[MACE-MPA-0 (machine-learned potential)] tetragonal Ti2SnNbSr4O12 (No. 139) (remark: doubtful: the cell and its end members may not have kept one structure): energy of mixing from Sr2NbTiO6 and Sr2SnTiO6 in the P4/mmm structure = -14.66 meV/atom